First-principles data

[r²SCAN] B2 Ca1 Ir1 O6 in #148: heat of formation = -2.2 eV atom⁻¹
[r2SCAN+rVV10] Al2 Br8 Rb1 Tl1 in #148: heat of formation = -1.4 eV atom⁻¹
[r²SCAN] Al2 Sc4 Zr1 in #166: heat of formation = -0.3 eV atom⁻¹
[r²SCAN] Bi3 O9 Ta1 Ti1 in #4: heat of formation = -2.2 eV atom⁻¹
[r2SCAN+rVV10] Be1 Te4 Zn3 in #215: heat of formation = -0.5 eV atom⁻¹
[r²SCAN] Ce2O2(CN2) in P63/mmc: heat of formation = -2.3 eV atom⁻¹
[r²SCAN] Nb5 Ni1 in #65: heat of formation = 0.0 eV atom⁻¹
[r²SCAN] Al3 Pt4 Zr2 in #64: heat of formation = -1.1 eV atom⁻¹
[r²SCAN] Bi1 Ni2 Sc5 in #140: heat of formation = -0.5 eV atom⁻¹
[r²SCAN] Ir1 Ni1 Zn2 in #225: heat of formation = -0.2 eV atom⁻¹
[r²SCAN] Nb1 Pd4 in #87: heat of formation = -0.4 eV atom⁻¹
[r²SCAN] Hf2 Mg1 O5 in #63: heat of formation = -3.6 eV atom⁻¹
[r²SCAN] O8 Ra6 Th1 in #225: heat of formation = -2.8 eV atom⁻¹
[r2SCAN+rVV10] H7 Li1 O16 S4 in #1: heat of formation = -1.3 eV atom⁻¹
[r2SCAN+rVV10] C8H10N2OS in #2: heat of formation = -0.2 eV atom⁻¹
[r²SCAN] Ga4 Ni3 Ru1 in #123: heat of formation = -0.4 eV atom⁻¹